First-principles data

## ZrBeTe in Cmmm
r2SCAN+rVV10 results
PDOS(EF) of zirconium 4d orbitals per eV per atom of Zr: 0.49
PDOS(EF) of tellurium 5s orbitals per eV per atom of Te: 0.006
PDOS(EF) of tellurium 5p orbitals per eV per atom of Te: 0.14

## RuInSbO6 in P42nm
r2SCAN results
pressure derivative of the band gap: -0.3 meV/GPa
computed band-gap deformation potential dE_g/d ln V: 0.07 eV
computed direct-gap volume deformation potential aV: -0.10 eV
log-log slope of magnetic moment versus volume: 0.19
bulk modulus (K): 212 GPa

## PuS2 in P4/nmm
r2SCAN results
hyperbolic spectral bandwidth Δ(ħω): 0.51 eV
mean imaginary part of the interband dielectric function from 800 to 2500 nm: 12

## MgMoO4·H2O in P-1
HSE06 results
computed smallest direct gap: 5.80 eV
computed fundamental gap including spin–orbit effects: 5.70 eV

## Y8ZnTe4S3 in R-3m
r2SCAN+rVV10 results
CIELAB lightness L*: 64
CIELAB a*: 2
CIELAB b*: 10
C* value in CIELAB color space: 10

## InPt4Ti in Cmcm
r2SCAN results
D(EF) with spin-orbit interaction: 0.43 per eV per atom

## LiSb3O4Br2 in Amm2
HSE06 results
computed energy gap: 2.50 eV

## SnInLa6 in P4/mmm
r2SCAN results
ε2 at 0.5 eV excluding the intraband (Drude) term: 49
ε2 at 0.75 eV excluding the intraband (Drude) term: 47
ε2 at 1 eV excluding the intraband (Drude) term: 44
ε2 at 1.25 eV excluding the intraband (Drude) term: 43
ε2 at 1.5 eV excluding the intraband (Drude) term: 34
ε2 at 2 eV excluding the intraband (Drude) term: 20

## In3RhNi2Mg3 in P-62m
r2SCAN results
D(EF): 0.45 per eV per atom

## Ta3NbMn2 in P4/mmm
r2SCAN results
D(EF) with spin-orbit interaction: 0.48 per eV per atom
cohesive energy including spin-orbit coupling: 5.94 eV atom⁻¹

## BiAuPd3 in P21/m
r2SCAN results
absorption cross section per unit volume of a small sphere in water from 400 to 700 nm: 18 μm²/μm³
absorption cross section per unit volume of a small sphere in water from 700 to 1350 nm: 4.5 μm²/μm³

## BiLa5S4 in C2/m
r2SCAN+rVV10 results
PDOS(EF) of lanthanum 5d orbitals per eV per atom of La: 0.75
PDOS(EF) of lanthanum 4f orbitals per eV per atom of La: 0.17
PDOS(EF) of bismuth 6s orbitals per eV per atom of Bi: 0.002
PDOS(EF) of bismuth 6p orbitals per eV per atom of Bi: 0.14
PDOS(EF) of sulfur 3p orbitals per eV per atom of S: 0.058

## RbNaTcO4 in I-4
r2SCAN results
conduction-band effective mass parallel to the ab plane: 4.3 m₀
electron effective mass me* along the c direction: 4.3 m₀

## RuCoAs4 in P2/m
r2SCAN results
Bader volume averaged over Co sites: 11.0 Å^3
Bader volume averaged over Ru sites: 15.5 Å^3
Bader volume averaged over As sites: 17.5 Å^3

## In2AuTe in R-3m
r2SCAN+rVV10 results
Re(ε) at 633 nm: -12
imaginary dielectric function ε2(633 nm): 19

## AlCoMn2 in F-43m
r2SCAN + SOC results
spin part of the magnetisation: 0.46 T
measured: saturation moment per atom = 0.487 μB (inverse Heusler, arc-melted)

## La2GaP in Cmcm
r2SCAN+rVV10 results
elastic stiffness constant C11: 107 GPa
elastic stiffness constant C12: 47.5 GPa
elastic stiffness constant C13: 47.3 GPa
elastic stiffness constant C22: 95.0 GPa
elastic stiffness constant C23: 33.9 GPa
elastic stiffness constant C33: 118 GPa

## Pt4Mg2Si3 in Cmce
r2SCAN results
D(EF): 0.32 per eV per atom

## PtRhLa2 in P21/m
r2SCAN results
plasma frequency ωp: 4.37 eV
RMS Fermi velocity: 5.82 ×10⁵ m/s
ρ·λ: 15.6 ×10⁻¹⁶ Ω m²
minimum plasma frequency: 3.89 eV
maximum Drude plasma frequency: 4.73 eV
resistivity scaling figure of merit ρλ for the best axis: 13.5 ×10⁻¹⁶ Ω m²

## Sn3Ca5H in I4/mcm
r2SCAN results
resistivity–mean free path product along the worst axis: 60.6 ×10⁻¹⁶ Ω m²
transport spin polarization: -39 %

## Ba5TlI4 in I4/m
r2SCAN+rVV10 results
mean imaginary part of the interband dielectric function from 800 to 2500 nm: 13

## PtCuAg2O4 in P2/m
r2SCAN+U results
mean net atomic charge of Ag from Bader analysis: 0.57 e
mean net atomic charge of Cu from Bader analysis: 1.09 e
mean net atomic charge of Pt from Bader analysis: 1.66 e
mean net atomic charge of O from Bader analysis: -0.97 e

## CuCs2F6 in I4/mmm
r2SCAN results
Bader volume averaged over Cs sites: 34.6 Å^3
Bader volume averaged over Cu sites: 6.3 Å^3
Bader volume averaged over F sites: 15.5 Å^3

## Al2K2H2O3 in C2/m
HSE06 results
computed smallest direct gap: 6.38 eV
computed fundamental gap including spin–orbit effects: 6.21 eV